Computed values

Calculations on cubic Mg2Hg2SF6 in Fd-3m with r2SCAN with spin–orbit coupling yield a hole-band spin splitting of 0.00 meV, a valence-band spin-splitting coefficient α of 0.00 eV Å, a conduction-electron spin splitting of 0.00 meV and a conduction-band spin-splitting constant α of 0.00 eV Å.
Calculations on triclinic C5H11O6P in P-1 with r2SCAN with spin–orbit coupling yield a hole-band spin splitting of 0.00 meV, a valence-band spin-splitting coefficient α of 0.00 eV Å, a conduction-electron spin splitting of 0.00 meV and a conduction-band spin-splitting constant α of 0.00 eV Å.
Calculations on tetragonal Cs3RbH4 in I4/mmm with r2SCAN with spin–orbit coupling yield a hole-band spin splitting of 0.00 meV, a valence-band spin-splitting coefficient α of 0.00 eV Å, a conduction-electron spin splitting of 0.00 meV and a conduction-band spin-splitting constant α of 0.00 eV Å.
With r2SCAN with spin–orbit coupling, we obtain for triclinic C9H10N4O3 in P-1 a hole-band spin splitting of 0.00 meV, a valence-band spin-splitting coefficient α of 0.00 eV Å, a conduction-electron spin splitting of 0.00 meV and a conduction-band spin-splitting constant α of 0.00 eV Å.